First-principles data

r2SCAN run on interstitial H atom close to the interface of HfO2/SiO2 with Si0.75Ge0.25(001) pseudomorphically strained to Si, 0.6 Å into the Si0.75Ge0.25 from interface 1, the upper (001) face of Si0.75Ge0.25 against SiO2, bonded to 2 Si at charge +1, bonded to 1 Si at charge -1 (remark: one site in one model; a metastable level in HSE06; its rebonding leaves an atom further out short of a bond; the same calculation in HSE06 missed its lab check) finished: thermodynamic charge transition level ε(0/-1) referenced to the Si0.75Ge0.25 valence band maximum = 0.07 eV
TASK run on germanium vacancy (V_Ge) near the interface of SiO2 with (110)-oriented Si0.75Ge0.25 biaxially strained to match silicon, 2.6 Å into the Si0.75Ge0.25 from interface 2, site bonded to 4 Si (remark: one site in one model; one charge is only metastable; the same calculation in HSE06 missed its lab check) finished: thermodynamic charge transition level ε(-1/-2) referenced to the Si0.75Ge0.25 valence band maximum = 0.93 eV